- gaseous NiCp2, name: bis(cyclopentadienyl)nickel: ωB97M-V//ωB97X-D3(BJ) Ni 3d character of the excess-electron orbital in the rearranged anion 71 %, C 2p character of the excess-electron orbital in the rearranged anion 20 %, Ni 4s character of the excess-electron orbital in the rearranged anion 8 %, r_rms of the excess-electron orbital (rearranged anion) 1.6 Å